DFT results

1. K2SeS3 (P21/c, #14): r2SCAN+rVV10 ⟨V_Bader⟩(K) 21.9 Å^3, ⟨V_Bader⟩(Se) 24.3 Å^3, ⟨V_Bader⟩(S) 37.2 Å^3
2. Sr2V2O7 (Cmc21, #36): r²SCAN distance to the convex hull 92 meV atom⁻¹, cohesive energy Ec 5.93 eV per atom, calculated density 4.65 g/cm^3
3. ScRu5Al4 (P4/mmm): r²SCAN visible light transmittance of a 10 nm film 52 %, hyperbolic window width 0.00 eV, absorptive part ε2 of the interband dielectric function averaged from 800 to 2500 nm 18
4. Sc3PdAl2 (P4/mmm, #123): r²SCAN scandium 3d density of states at the Fermi energy per eV per scandium atom 0.51, palladium 4d density of states at the Fermi energy per eV per palladium atom 0.18, aluminum 3p density of states at the Fermi energy per eV per aluminum atom 0.17
5. Y2NiAu (P21/m, #11): r²SCAN spectral reflectance R(λ) at 450 nm 55 %, spectral reflectance R(λ) at 550 nm 59 %, spectral reflectance R(λ) at 633 nm 57 %, spectral reflectance R(λ) at 650 nm 57 %
6. K5NaO2Cl2 (Amm2, #38): r2SCAN+rVV10 nearest-neighbour bond length d(Na–O) 2.20 Å, nearest-neighbour bond length d(K–O) 2.57 Å, nearest-neighbour bond length d(K–Cl) 3.20 Å, nearest-neighbour bond length d(Na–Cl) 3.25 Å
7. Ba2Ag4AuGa3 (P-4m2, #115): r²SCAN D(EF) 0.56 per eV per atom
8. Ba2Ga5Ge3 (Ibam, #72): r²SCAN cell volume per atom 22.9 Å³/atom